Simulation summary

With r²SCAN, we obtain for an O atom (bonded to 2 Ga and 1 Zn; 3.72 Å from the defect) at an O vacancy holding one H (charge -1; as H on metal; the missing O was bonded to 1 In, 1 Ga and 1 Zn; nearest metals In at 1.7 Å, Ga at 1.8 Å, Zn at 2.1 Å, Zn at 2.8 Å and Ga at 3.1 Å) in amorphous InGaZnO4 quenched at 3 K/ps (remark: not checked against measurements; a learned potential made the glass; metals trap two of the electrons, and in HSE06 such forms are almost never as stable as charge +1; without the cell's charged background, about 0.2 eV higher per unit of positive charge; with the core hole its sign may differ) an initial-state chemical shift of the O 1s binding energy from its mean in the defect-free film of -0.03 eV and an initial-state oxygen 1s core-electron binding energy minus that of the same atom without the defect of 0.11 eV.
Calculations on the reaction N-H* + HfCl4 → N-HfCl3* + HCl at a full inhibitor layer of butanoic acid (bound by nPrCOOH + NH2* → C4H7O2* + NH3; 4.3 per nm²) on a-Si3N4 slab terminated by NH2 (4.3 nm⁻²) and NH (4.3 nm⁻²) (1.16 nm² cell) with r²SCAN+rVV10 (remark: not checked against measurements; its edge-sharing tetrahedra may be unusually reactive; one patch of a glass that a learned potential made; the slab has a lower form) yield a net reaction energy with reactants and products at infinite separation of -0.09 eV.
With HSE, we obtain for P42/nmc tetragonal HfO2, Pr on 6.25% of cation sites, compensating O vacancies on 1.56% of O sites (stress-free, one quasi-random Hf30Pr2O63 cell) (remark: the same calculation in r2SCAN+rVV10 missed its lab check; the tetragonal cell is distorted, and is tetragonal only on average; the cell is held, and may deform if free; linear only in small fields) a mean static k value at fixed strain of 35.1, a lowest principal static dielectric constant at constant strain of 19.7, a median principal value of the static relative permittivity tensor, constant strain of 35.7 and a largest principal static dielectric constant at fixed strain of 49.9.
Calculations on a substrate-free film of 8 cation layers cut parallel to (001) from crystalline GeO2 of the α-PbO2 structure type (Pbcn) (indexed on a 4.3 × 5.3 × 4.8 Å cell, bare) with r²SCAN+rVV10 (remark: the same calculation in HSE06 missed its lab check; the k-mesh can miss a band edge) yield a bulk-referenced ionization potential (average of the two surfaces) of 8.11 eV.
With r²SCAN+rVV10, we obtain for polar orthorhombic (Pca21) Hf0.5Zr0.5O2 with Ce on 12.5% of the cation sites ((001) film at +2% biaxial strain, one quasi-random Hf14Zr14Ce4O64 cell) a mass per unit volume of 7.846 g/cc and an effective infrared-active mode frequency of 271 cm^-1.
With LAK on r²SCAN geometries, we obtain for an O atom (neighbours Ga at 1.82 Å (which has 4 O), Ga at 1.84 Å (3 O), Zn at 2.03 Å (4 O); 2.61 Å from the defect) at an O vacancy (charge +1; the missing O was bonded to 2 Ga and 1 Zn; nearest metals Zn at 1.5 Å, Ga at 1.8 Å, Ga at 3.0 Å, Ga at 3.1 Å and Ga at 3.3 Å) in gallium zinc oxide (amorphous, 1 Ga per 1 Zn) (remark: not checked against measurements; a learned potential made the glass; this form is never the stable one in HSE06) an isotropic ¹⁷O hyperfine constant a_iso of -51.6 MHz, a smallest-magnitude principal component of the oxygen-17 hyperfine interaction of -37.4 MHz, a ¹⁷O hyperfine coupling A_yy (intermediate-magnitude principal value) of -38.0 MHz and a largest-magnitude principal value of the ¹⁷O hyperfine tensor of -79.3 MHz.
With a mean-field microkinetic model on r²SCAN+rVV10//rev-vdW-DF2 (worse than guessing on published processes), we obtain for thermal ALD of Rh on Rh(111) from Rh(Me-amd)(CO)2, then H2O2 (doses: 10 Pa for 2 s then 100 Pa for 10 s, with 5 s purges, Me-amd: N,N'-dimethylacetamidinate) (remark: this model missed its lab check; depends on steps whose barriers are unknown; the model has no sink for the precursor's carbon, so any that stays limits growth; the slab's lower magnetic state isn't used; self-limited growth) a net growth per cycle of rhodium at a deposition temperature of 300 °C of 3.2 atoms/nm².
Calculations on a freestanding (-111)-oriented monoclinic ZrO2 (P21/c) thin film with a thickness of 6 cation layers (bare, doped with 2 Al for Zr and 1 O vacancy per 44 Å² cell, dopants in the outermost cation layer) with PBEsol on r²SCAN+rVV10 geometries (remark: the same calculation in r2SCAN+rVV10 missed its lab check; the doped film is only metastable with the dopants in the middle) yield an Al segregation energy with respect to the middle of the slab (negative values favor segregation) of -0.568 eV per Al.